Ta2NbB6 in P6/mmm, #191; r2SCAN; width of the hyperbolic region: 0.00 eV; mean interband ε″ (800–2500 nm): 26
InNbOCl4 in C2, #5; r2SCAN+rVV10 shifted to the HSE06 gap; calculated absorption onset energy minus bandgap: 0.34 eV; photon energy hν at the 10 per micron onset of direct absorption: 2.28 eV; direct absorption coefficient at 589 nm: 0.00 per μm; η_max of an ideal 0.5 μm thick solar cell (direct transitions only): 15.7 %